Task: estimate the PBE0-D3(BJ)//ωB97X-D3(BJ) result for the gas-phase dissociation PFCl → PCl + F (remark: not checked against measurements).
Answer: BDE at 0 K 4.75 eV

Task: estimate the a collision-limit estimate on CCSD(T)//PBE0-D3(BJ) result for the gas-phase reaction LaCp2(SH) → LaCp2 + SH (remark: not checked against measurements; a large T1 diagnostic).
Answer: upper bound on log10(k∞/s⁻¹) at 200 °C -27.8, upper bound on log10(k∞/s⁻¹) at 300 °C -20.0 and upper bound on log10(k∞/s⁻¹) at 400 °C -14.6

Q: What does rev-vdW-DF2 give for lattice diffusion of Ir in Ir (remark: the same calculation in r2SCAN missed its lab check)?
A: The migration barrier of the Ir vacancy is 2.59 eV and the migration barrier of the Ir self-interstitial is 0.09 eV.

Q: What does optB88-vdW//rev-vdW-DF2 give for surface-bound SiH<sub>4</sub> on (10-11)-oriented hexagonal MoSi<sub>2</sub> with silicon termination (remark: the same calculation in rev-vdW-DF2 missed its lab check on binding energies)?
A: The harmonic ΔG<sub>ads</sub> at 200 °C, 10 Pa is 0.63 eV, the harmonic ΔG<sub>ads</sub> at 300 °C, 10 Pa is 0.80 eV and the harmonic ΔG<sub>ads</sub> at 400 °C, 10 Pa is 0.97 eV.

Task: estimate the r2SCAN on r2SCAN+rVV10 geometries result for a C atom (in C6H18N3Zr; bonded to 3 H and N; C-N 1.47 Å; one of 5 alike) of reacted Zr(NMe2)4 (split into C6H18N3Zr (on O and Zr) and C2H6N (on Zr)) on pristine (-111) facet of m-ZrO<sub>2</sub> (coverage 0.75 per nm²) (remark: other products may be lower).
Answer: ground-state Bader charge of C 0.31 e, QTAIM charge of C in the presence of the core hole, including the hole's charge -0.80 e, adsorbate's uptake of Bader electrons in response to core ionisation (overstates the charge transfer) 0.18 and spread of the C 1s initial-state shifts across like atoms (highest minus lowest) 0.37 eV

Task: estimate the r2SCAN with half a core hole result for an O atom (neighbours Zn at 1.92 Å (which has 4 O), In at 2.03 Å (6 O), In at 2.13 Å (6 O); 3.4 Å from the defect) at an O vacancy (charge 0; the missing O was bonded to 2 In and 2 Zn; nearest metals In at 1.3 Å, In at 1.8 Å, Zn at 2.3 Å, Zn at 2.7 Å and Ga at 3.5 Å) in In-Ga-Zn oxide (amorphous, 2:1:1 metal atomic ratio) (1 eV broadening, energy scale calibrated to ZnO's measured peak) (remark: such values missed their lab check; a learned potential made the glass; includes a lasting rearrangement of the glass).
Answer: photon energy at which the O K-edge absorption cross section first reaches 0.25 Mb 531.34 eV, O K-edge absorption centroid position in the 528–548 eV window 538.59 eV, X-ray absorption peak energy E<sub>p</sub> (O K edge, 1st of 3 peaks) 533.4 eV, energy of the 2nd of 3 peaks in the O K-edge XANES 539.2 eV and O K-edge XAS peak energy E<sub>peak</sub> (3rd of 3) 544.6 eV

Task: estimate the transition-state theory with Eckart tunneling on ωB97M-V//ωB97X-D3(BJ) result for the gas-phase ligand-exchange reaction SnCl<sub>4</sub> + BH<sub>3</sub> → SnHCl<sub>3</sub> + BH<sub>2</sub>Cl (remark: not checked against measurements; overstated, as the saddle lies below the reactants).
Answer: log10 of the ratio of reaction rate to collision rate at 100 °C in the high-pressure limit -4.7, log10 of the ratio of reaction rate to collision rate at 200 °C in the high-pressure limit -4.5, log10 of the ratio of reaction rate to collision rate at 300 °C in the high-pressure limit -4.3 and log10 of the ratio of reaction rate to collision rate at 400 °C in the high-pressure limit -4.2

Task: estimate the HSE06-D3(BJ)//r2SCAN+rVV10 result for the reaction [C2H5O]* + MoO2Cl2 → Cl* + [C2H5O]MoO2Cl at a full inhibitor layer of ethanol (bound by EtOH + OH* → C2H5O* + H2O; 4.7 per nm²), less one molecule per cell, on amorphous Ta<sub>2</sub>O<sub>5</sub> surface bearing 4.7 OH groups per nm² (1.27 nm² cell) (remark: not checked against measurements; in the adsorbed product the ligand only bridges to the surface; one patch of a glass that a learned potential made; the slab has a lower form).
Answer: reaction energy from the separated reactants to the adsorbed products -0.85 eV

Task: estimate the DFT (PBEsol) result for wurtzite AlN with Mg on 16.7% of the cation sites and Zr on 16.7% of the cation sites ((0001) film at -3% biaxial strain, one quasi-random Al32Mg8Zr8N48 cell, single domain) (remark: not checked against measurements).
Answer: piezoelectric stress constant e33 1.65 C/m2, piezoelectric stress constant e31 -0.76 C/m2, piezoelectric stress constant e15 -0.59 C/m2 and effective thin-film piezoelectric coefficient e<sub>31</sub>,f -1.46 C/m2

Task: estimate the scalar-relativistic r2SCAN result for an isolated system of one neutral palladium atom and one neutral platinum atom (lowest electronic state found, classical scattering by the repulsive part of the potential, by centre-of-mass energy) (remark: not checked against measurements).
Answer: cross section for momentum transfer at an energy of 100 eV 5.22 Å², cross section for momentum transfer at an energy of 300 eV 3.46 Å², cross section for momentum transfer at an energy of 1000 eV 2.05 Å² and cross section for momentum transfer at an energy of 3000 eV 1.17 Å²

Task: estimate the HISS result for O-site vacancy in amorphous quaternary In–Ga–Zn–O, In:Ga:Zn = 1:3:6 (mean over sites, Fermi level at the conduction band minimum, against ½O2) (remark: a learned potential made the glass; not checked against measurements; some of its traps are shallow in r2SCAN, and may ionise in a larger cell).
Answer: formation energy in charge state 0 4.09 eV

Task: estimate the LC-ωPBE-D3(BJ)/SMD//B3LYP-D4 result for the aqueous oxidation of the Si-H bond of Si(NH2)3-H (a cluster model of hydrogen-rich nitride or polysilazane) by HO2⁻ (3 further explicit waters, etchant at 1 mol/L, multistep oxidation) (remark: this method missed its lab check; the change with temperature is unreliable).
Answer: decadic logarithm of the Eyring–Polanyi rate per bond in s⁻¹ at 80 °C with etchant at 1 mol dm⁻³ -1.9

Q: What does DD-PBE0 on HSE06 geometries give for the N<sub>O</sub>-V<sub>O</sub> associate in disilicon dinitride oxide (Si<sub>2</sub>N<sub>2</sub>O) [Cmc2<sub>1</sub>, no. 36] (charge 0, spin 1/2, about Cs symmetry, nucleus: Si with 4 N at 1.69 to 1.73 Å, 1.69 Å from the atom with the most spin, mean of 2 alike) (remark: the isotropic part lacks core polarization)?
A: The Si-29 contact hyperfine constant is 33.7 MHz and the anisotropic part b of the silicon-29 hyperfine interaction (where A∥ = a + 2b) is -1.09 MHz.

Q: What does DFT-LDA give for wurtzite AlN containing 8.33 at.% gallium relative to total cations (stress-free, one quasi-random Al44Ga4N48 cell)?
A: The cell length a is 3.093 Å and the lattice constant c is 4.965 Å.

Task: estimate the HSE06 (partly with r2SCAN force constants) + T-matrix and Boltzmann transport result for Mo on C's site in 4H-SiC [P63mc] (4H polytype, hexagonal (h) C site, neutral, Mo relaxed off the site, like an interstitial beside a vacancy, averaged over directions) (remark: the same calculation in r2SCAN missed its lab check; from a small supercell, whose images affect the defect strongly).
Answer: defect density threshold for 10% suppression of κ<sub>ph</sub> at room temperature 1.4e+18 cm⁻³ and defect density threshold for 50% suppression of κ<sub>ph</sub> at room temperature 2.6e+19 cm⁻³

Task: estimate the r2SCAN+rVV10 result for a ferroelectric Pca2_1 ZrO<sub>2</sub>(001) film sandwiched between Cu(111) electrodes under short-circuit conditions (8 cation planes thick, fcc Cu strained to fit the film, abrupt single-domain model, polarization counted from cubic fluorite, planes counted from the interface that the polarization points away from) (remark: not checked against measurements).
Answer: average atoms-in-molecules (AIM) charge per cation in cation layer 7 2.68 e and average atoms-in-molecules (AIM) charge per cation in cation layer 8 2.49 e

Q: What does RPBE on r2SCAN geometries give for Si migration by the vacancy mechanism in Ti2AlC [P63/mmc] (on Al's site, paired with a vacancy of Al) (remark: the same calculation in r2SCAN missed its lab check)?
A: The extrinsic diffusion activation energy (fixed vacancy concentration) is 0.75 eV.

Q: What does r2SCAN meta-GGA give for metallic rhodium (Rh) [Fm-3m, no. 225] (in tension along [100], other stresses relaxed) (remark: run without spin, though a magnetic state lies lower at the highest stress; past the first instability in r2SCAN)?
A: The E<sub>strain</sub> at tensile strain ε = 27.5% is 579.3 meV per atom, the E<sub>strain</sub> at tensile strain ε = 30% is 648.3 meV per atom, the E<sub>strain</sub> at tensile strain ε = 32.5% is 716.8 meV per atom, the E<sub>strain</sub> at tensile strain ε = 35% is 784.4 meV per atom and the E<sub>strain</sub> at tensile strain ε = 37.5% is 850.5 meV per atom.

Q: What does RPBE//rev-vdW-DF2 give for a CH<sub>3</sub> adsorbate layer on Si-terminated IrSi(011), indexed with b < a < c (1.57 nm² cell) (remark: not checked against measurements; the surface itself rearranges; a forced packing, past saturation)?
A: The average E<sub>ads</sub> at 12.7 adsorbates/nm², negative for exothermic adsorption is -0.79 eV.

Q: What does r2SCAN+rVV10 give for the reaction N-H* + Mo(MeCp)(CO)2(NO) → N-Mo(CO)2(NO)* + MeCpH (Mo(MeCp)(CO)2(NO) = dicarbonyl(methylcyclopentadienyl)(nitrosyl)molybdenum) at a full inhibitor layer of acetylacetone (enol) (bound by Hacac + NH2* → C5H7O2* + NH3; 3.4 per nm²) on a-Si<sub>3</sub>N<sub>4</sub> slab terminated by NH<sub>2</sub> (4.3 nm⁻²) and NH (4.3 nm⁻²) (1.16 nm² cell) (remark: not checked against measurements; from a constrained structure, not a true saddle; its edge-sharing tetrahedra may be unusually reactive; one patch of a glass that a learned potential made; the slab has a lower form)?
A: The TS energy relative to separated reactants is 5.16 eV, the activation energy E<sub>a</sub> referenced to the adsorbed state is 5.80 eV and the E<sub>TS</sub>(inhibited) − E<sub>TS</sub>(uninhibited), each at its best site is 4.54 eV.

Task: estimate the r2SCAN meta-GGA result for an H atom (neighbours Ga at 1.54 Å (which has 3 O); nearest O at 2.81 and 2.85 Å) at an O vacancy holding one H (charge +1; as H on metal; the missing O was bonded to 3 Ga; nearest metals Ga at 1.7 Å, Ga at 2.5 Å, Ga at 2.6 Å, Ga at 3.6 Å and Ga at 3.6 Å) in Ga<sub>2</sub>O<sub>3</sub> in the amorphous state (remark: such values missed their lab check, which had only other elements; a learned potential made the glass; includes a lasting rearrangement of the glass).
Answer: electric quadrupole coupling constant C_Q of the ²H nucleus 0.079 MHz and EFG tensor asymmetry 0.03

Task: estimate the harmonic transition-state theory on optB88-vdW//rev-vdW-DF2 result for the CH<sub>3</sub>C(C)C(CH<sub>2</sub>)(CH<sub>3</sub>)O + O → CH<sub>3</sub>C(C)C(CH)(CH<sub>3</sub>)O + OH reaction with all species adsorbed on Ru(0001) (remark: the same calculation in rev-vdW-DF2 missed its lab check on barriers).
Answer: log₁₀(k<sub>1</sub>/s⁻¹), forward step, per site with θ = 1 for each adsorbed reactant, T = 200 °C -3.3, log₁₀(k<sub>1</sub>/s⁻¹), forward step, per site with θ = 1 for each adsorbed reactant, T = 300 °C -0.5, log₁₀(k<sub>1</sub>/s⁻¹), forward step, per site with θ = 1 for each adsorbed reactant, T = 400 °C 1.6 and log10 of the reverse rate constant in s⁻¹ at 300 °C, per site at unit coverages 4.7

Task: estimate the DFT-LDA result for Hf<sub>0.5</sub>Zr<sub>0.5</sub>O<sub>2</sub>:Sr (Pca2₁, 6.25% cation-site substitution, 3.12% of O sites vacant for charge balance) ((111) film at -2% biaxial strain, one quasi-random Hf15Zr15Sr2O62 cell, single domain, axis 1 the long one and 3 along the polarization as counted from fluorite) (remark: not checked against measurements).
Answer: d33,f (clamped film, out-of-plane) -5.82 pm/V

Task: estimate the HSE06 on r2SCAN+rVV10 geometries result for polar orthorhombic (Pca21) ZrO2 with Sn on 3.12% of the cation sites and uncompensated vacancies on 3.12% of the O sites (stress-free, one quasi-random Zr31SnO62 cell, uniform polarization reversal with oxygen crossing the cation planes, through Pbcm) (remark: not checked against measurements).
Answer: activation barrier for ferroelectric switching 151.9 meV per formula unit

Task: estimate the ωB97M-V//ωB97X-D3(BJ) result for the gas-phase dissociation pyrrolidine⁺ → NC4H8 + H⁺ (remark: not checked against measurements).
Answer: E<sub>diss</sub> at 0 K 9.42 eV

Q: What does r2SCAN-D4//ωB97X-D3(BJ) give for the gas-phase dissociative electron attachment e⁻ + ScCl2(OEt) → ScCl(OEt) + Cl⁻ (remark: not checked against measurements)?
A: The thermodynamic energy threshold E<sub>thr</sub> at 0 K is 1.72 eV.

Q: What does RPBE//r2SCAN+rVV10 give for the reaction O-H* + W(NtBu)2(NMe2)2 → O-W(NtBu)2(NMe2)* + HNMe2 (first ligand exchange) on hydroxylated alpha-Al<sub>2</sub>O<sub>3</sub> (0001) surface with 15.3 bridging OH groups per square nanometre (1.37 nm² cell) (remark: r2SCAN+rVV10 missed its lab check on barriers; a lower path may exist; other bonds change too)?
A: The reverse barrier height with respect to the products in their adsorbed state is 0.44 eV.

Task: estimate the r2SCAN with HSE06 band edges + a polaron self-interaction correction result for Sr on Sn's site in rutile SnO2 [P42/mnm] (remark: the host's gap may be too narrow; the carriers probably lie mostly on the host's atoms).
Answer: trap level E<sub>t</sub> − E<sub>v</sub> (-/2-) 1.54 eV and trap depth E<sub>c</sub> − E<sub>t</sub> (-/2-) 1.31 eV

Q: What does harmonic transition-state theory on rev-vdW-DF2 give for the reaction Si(CH3)2(OCH(CH2N(CH3)2)(CH3))* → Si(CH3)(OCH(CH2N(CH3)2)(CH3))* + CH3* on Cu(111) (remark: this method missed its lab check on barriers)?
A: The log10 of the forward rate coefficient in s⁻¹ at 200 °C is 2.6, the log10 of the forward rate coefficient in s⁻¹ at 300 °C is 4.5, the log10 of the forward rate coefficient in s⁻¹ at 400 °C is 5.9 and the log10 of the reverse rate constant in s⁻¹ at 300 °C, per site at unit coverages is 9.7.

Q: What does ωB97M-V without VV10//ωB97X-D3(BJ) give for gaseous SiH(NsBu2) (name: (di-sec-butylamido)hydridosilicon)?
A: The permanent dipole moment is 2.22 D.

Q: What does ωB97M-V//ωB97X-D3(BJ) give for the gas-phase DI channel e⁻ + ZrCl<sub>3</sub>I → 2e⁻ + ZrCl<sub>2</sub>I⁺ + Cl (remark: not checked against measurements)?
A: The thermodynamic energy threshold E<sub>thr</sub> at 0 K is 12.60 eV.

Q: What does transition-state theory on ωB97M(2)//PBE0-D3(BJ) give for the gas-phase reaction ZrCl3(NiPr2) → ZrCl3(NHiPr) + propene (remark: not checked against measurements)?
A: The lg(k∞/s⁻¹) at T = 200 °C is -16.4, the lg(k∞/s⁻¹) at T = 300 °C is -11.0 and the lg(k∞/s⁻¹) at T = 400 °C is -7.3.